Within rev-vdW-DF2, the reaction Ni(CH2CHCH2)2* → Ni(CH2CHCH2)* + CH2CHCH2* on Ni-terminated δ-Ni2Si(100) (axes b < a < c) precovered with 13.4 Si per nm² (A = 1.05 nm²) (remark: the surface itself rearranges) is found to have a Ni-C distance in the transition state (breaking bond) of 2.87 Å, a magnitude of the transition state's imaginary frequency (rigid slab) of 24 cm-1, a net Bader charge on the adsorbate in the transition state of -1.35 e and a zero-point correction to the forward barrier of -0.02 eV.